First-principles data

Within DD-r2SCAN, the vacancy–S complex (Vac_O–S_O) in quartz (silicon dioxide) [P3_221, no. 154] (net magnetization 0 μB (q = 0), 1 μB (q = -1)) (remark: the same atoms are lower as another defect; such values missed their lab check) is found to have a Franck–Condon energy E_FC in final charge state 0, from the ground-state geometry of initial charge state -1 of 1.85 eV, a S (q = 0, from the q = -1 geometry) of 64, an effective phonon energy at charge 0, 0/-1 configuration coordinate of 25 meV, a Franck–Condon energy E_FC in final charge state -1, from the ground-state geometry of initial charge state 0 of 1.55 eV, a S (q = -1, from the q = 0 geometry) of 50 and an effective phonon energy at charge -1, 0/-1 configuration coordinate of 26 meV. Within r²SCAN, an Ag substitutional on Ti in rutile titania [P4_2/mnm, no. 136] (M_tot = 1 μ_B at q = 0, M_tot = 0 μ_B at q = -1, metastable state at q = 0) (remark: the spin is unsure; depends on the cell's size; such values missed their lab check) is found to have a Franck–Condon energy E_FC in final charge state 0, from the ground-state geometry of initial charge state -1 of 0.63 eV, a S (q = 0, from the q = -1 geometry) of 9.7, an effective phonon energy at charge 0, 0/-1 configuration coordinate of 53 meV, a Franck–Condon energy E_FC in final charge state -1, from the ground-state geometry of initial charge state 0 of 0.68 eV, a S (q = -1, from the q = 0 geometry) of 11 and an effective phonon energy at charge -1, 0/-1 configuration coordinate of 55 meV.